Computed values

| Formula | Symmetry | Case | Functional | Remark | A<sub>iso</sub>(²⁹Si) [MHz] | ²⁹Si anisotropic HFCC A<sub>aniso</sub> (A∥ = A<sub>iso</sub> + 2A_aniso) [MHz] |
|---|---|---|---|---|---|---|
| Si | - | In-vacancy complex (In<sub>Si</sub>–v<sub>Si</sub>), charge 0, spin 1/2, about C2h symmetry, nucleus: Si with 4 Si at 2.35 to 2.36 Å, 3.91 Å from the atom with the most spin, mean of 4 alike | r²SCAN on HSE06 geometries | sensitive to the k-mesh; the isotropic part lacks core polarization | -11.2 | -2.82 |
| 4H-SiC | P63mc | Al on Si's site next to interstitial C, 4H polytype, charge 0, spin 1/2, on the quasi-cubic site of Si, about Cs symmetry, nucleus: Si with 5 C at 1.84 to 1.98 Å, 1.98 Å from the atom with the most spin | HSE06 | the isotropic part lacks core polarization | 31.1 | 1.77 |
| α-quartz SiO2 | P3221 | Mg on Si's site, charge -1, spin 1/2, about C1 symmetry, nucleus: Si with 4 O at 1.60 to 1.65 Å, 1.65 Å from the atom with the most spin | PBEsol on HSE06 geometries | HSE06, which gave the structure, may spread the hole too far; the isotropic part lacks core polarization | 24.3 | -0.83 |
| beta-N<sub>4</sub>Si<sub>3</sub> | - | complex of a Si-on-N antisite defect and O in an interstitial position (Si<sub>N</sub>–O<sub>i</sub>), charge 0, spin 1/2, on the N site with 3 Si at a mean 1.74 Å, about C1 symmetry, nucleus: Si with 1 O at 1.65 Å and 3 N at 1.70 to 1.81 Å, 2.64 Å from the atom with the most spin | DD-PBE0 on HSE06 geometries | this charge is never the stable one; the isotropic part lacks core polarization | 5.69 | -2.59 |